Calculated properties

1. molybdenite (molybdenum disulfide) (P6<sub>3</sub>/mmc), Sb<sub>S</sub>: HSE (remark: not checked against measurements) upper limit of the stable charge-state range 0.00 e, lower limit of the stable charge states -1 e
2. beta-Ga2O3 (C2/m), interstitial Ni: r²SCAN with HSE06 band edges (remark: a lower state may be missing; a further charge may be stable; the carriers may be the host's own; a charge may not be stable) upper limit of the stable charge-state range 4 e
3. HfO<sub>2</sub> (hafnium oxide) (P4<sub>2</sub>/nmc), Nb<sub>Hf</sub>: DD-RSH-CAM (remark: this method missed its lab check) upper limit of the stable charge-state range 1 e, lower limit of the stable charge states -1 e
4. wurtzite CdS (P63mc), Mg on Cd's site: DD-RSH-CAM (remark: a charge may not be stable; a further charge may be stable) upper limit of the stable charge-state range 2 e, lower limit of the stable charge states 0.00 e
5. Ge<sub>4</sub>Se<sub>3</sub>S (P-1), Hf<sub>Ge</sub>, an ordered alloy, on the 2i site with 1 S + 2 Se neighbours at a mean 2.53 Å: r²SCAN+rVV10 with HSE06 band edges (remark: a lower state may be missing; a further charge may be stable) upper limit of the stable charge-state range 2 e, lower limit of the stable charge states 0.00 e
6. Si<sub>2</sub>CN<sub>4</sub> (silicon carbodiimide nitride) (Aea2), In<sub>Si</sub>: DD-RSH-CAM (remark: a lower state may be missing; a further charge may be stable; this method missed its lab check) upper limit of the stable charge-state range 1 e
7. rhombohedral YOF (R-3m), S on O's site: r²SCAN with HSE06 band edges (remark: a further charge may be stable) upper limit of the stable charge-state range 6 e
8. 4H-silicon carbide, W<sub>C</sub>, on the 2b site with 4 Si neighbours at a mean 1.88 Å: HSE upper limit of the stable charge-state range 3 e, lower limit of the stable charge states -1 e
9. monoclinic As2Se3 (P21/c), Mg on As's site, on the 4e site with 3 Se neighbours at a mean 2.42 Å: HSE (remark: a charge may not be stable; not checked against measurements) upper limit of the stable charge-state range 3 e
10. ferroelectric lithium niobate, Mg<sub>i</sub>: HSE (remark: a lower state may be missing; the guest may have taken a host atom's site; a further charge may be stable; this method missed its lab check) upper limit of the stable charge-state range 2 e
11. zinc-blende aluminum arsenide, F<sub>As</sub>: DD-RSH-CAM upper limit of the stable charge-state range 2 e
12. cubic BAs (F-43m), Sb on B's site: r²SCAN with HSE06 band edges (remark: a further charge may be stable) upper limit of the stable charge-state range 2 e, lower limit of the stable charge states 0.00 e
13. AlSb (aluminum antimonide) (F-43m), Mo<sub>Al</sub>: r²SCAN+rVV10 with HSE06 band edges (remark: a further charge may be stable) upper limit of the stable charge-state range 1 e, lower limit of the stable charge states -2 e
14. MgO (Fm-3m), interstitial Cu: r²SCAN with HSE06 band edges (remark: a lower state may be missing; a further charge may be stable) upper limit of the stable charge-state range 2 e, lower limit of the stable charge states 0.00 e
15. ZrO<sub>2</sub> (zirconia) (P4<sub>2</sub>/nmc), H<sub>O</sub>: HSE (remark: the carriers may be the host's own; a further charge may be stable; this method missed its lab check) upper limit of the stable charge-state range 3 e, lower limit of the stable charge states -1 e
16. beta-silicon nitride, As<sub>N</sub>, on the 6h site with 3 Si neighbours at a mean 1.74 Å: r²SCAN with HSE06 band edges (remark: a further charge may be stable) upper limit of the stable charge-state range 2 e, lower limit of the stable charge states -2 e
17. alpha-tellurium dioxide (P4<sub>1</sub>2<sub>1</sub>2), Zn<sub>Te</sub>: r²SCAN with HSE06 band edges (remark: a further charge may be stable) upper limit of the stable charge-state range 0.00 e, lower limit of the stable charge states -2 e
18. wurtzite InN (P63mc), Cu on In's site: r²SCAN with HSE06 band edges (remark: this method missed its lab check) upper limit of the stable charge-state range 2 e, lower limit of the stable charge states 0.00 e
19. HfZrO4 (P-1), interstitial Na, an ordered alloy: r²SCAN with HSE06 band edges (remark: a lower state may be missing; a further charge may be stable) upper limit of the stable charge-state range 1 e, lower limit of the stable charge states 0.00 e
20. γ-indium monoselenide (R3m), As<sub>i</sub>: DD-RSH-CAM (remark: a lower state may be missing; this method missed its lab check) upper limit of the stable charge-state range 1 e, lower limit of the stable charge states -1 e
21. C-type scandium oxide, Cu<sub>Sc</sub>, on the 8a site with 6 O neighbours at a mean 2.12 Å: r²SCAN with HSE06 band edges (remark: the carriers may be the host's own; a charge may not be stable; this method missed its lab check) upper limit of the stable charge-state range 2 e
22. Al<sub>7</sub>ScN<sub>8</sub> (Cm), C<sub>Sc</sub>, an ordered alloy: r²SCAN with HSE06 band edges (remark: this method missed its lab check) upper limit of the stable charge-state range 1 e, lower limit of the stable charge states -1 e
23. trigonal tellurium, Zn<sub>i</sub>: HSE (remark: a lower state may be missing; a further charge may be stable; this method missed its lab check) upper limit of the stable charge-state range 2 e, lower limit of the stable charge states 0.00 e
24. ZnInGaO<sub>4</sub> (indium gallium zinc oxide) (R3m), P<sub>O</sub>, on the 3a site with 3 Ga neighbours at a mean 1.91 Å: HSE (remark: a lower state may be missing; a further charge may be stable; not checked against measurements) upper limit of the stable charge-state range 5 e